Calculated properties

| formula | space group | case | experimental value | theory | remark | conduction-band effective mass [m0] |
|---|---|---|---|---|---|---|
| trigonal As2Ge2Te5 | P-3m1, No. 164 | pressurized to 1 GPa | - | PBE | doubtful: the gap is so narrow that the bands may be inverted | 0.08 |
| trigonal Al3AsPSb | P3m1, No. 156 | - | - | PBEsol | doubtful | 0.14 |
| YPaO4 | I41/amd | +3% biaxial strain in the (001) plane | - | r2SCAN+D3(BJ) | - | 2.31 |
| cubic BaNiO6SnW | F-43m, No. 216 | - | - | PBEsol | doubtful | 0.69 |
| rhombohedral C7GeSi6 | R3m, No. 160 | under uniaxial strain of +1% in the [11-20] direction, other dimensions fixed | - | PBE | - | 0.42 |
| willemite-II trisilicon tetranitride | - | +1.2% strain applied along the [111] axis | Si3N4 (amorphous): electron mass = 0.5 m_e (film, approximate value) | GFN1-xTB (tight binding) | - | 0.77 |
| SSe3W2 | - | sheet, +1% in-plane uniaxial strain perpendicular to the shortest lattice vector | - | PW91 | - | 0.33 |
| rhombohedral Al2HfO6Sr | R32, No. 155 | pressurized to 4 GPa | - | r2SCAN | - | 0.76 |
| orthorhombic Mo3Te8W | Imm2, No. 44 | -1.2% equibiaxial strain in (001) | - | rev-vdW-DF2 | - | 0.46 |
| Ga2InP3 | P3m1 | - | - | PBEsol | - | 0.09 |
| tetragonal tripotassium orthovanadate | I-42m, No. 121 | - | - | r2SCAN+SOC | doubtful | 0.90 |
| orthorhombic BaMgO7Te2 | Ama2, No. 40 | under uniaxial strain of +3% in the [100] direction, other dimensions fixed | - | PBE | - | 1.19 |
| orthorhombic GeSi15 | Amm2, No. 38 | - | - | GFN1-xTB (tight binding) | - | 0.35 |
| hexagonal MoSe2Te2W | P-6m2, No. 187 | -2.4% equibiaxial strain in (0001) | - | r2SCAN+rVV10 | - | 0.43 |
| monoclinic Ge3Se3SnTe | Pm, No. 6 | +1.6% equibiaxial strain in (001) | - | rVV10 | doubtful | 0.25 |
| BSb | F-43m | - | - | LDA | - | 0.31 |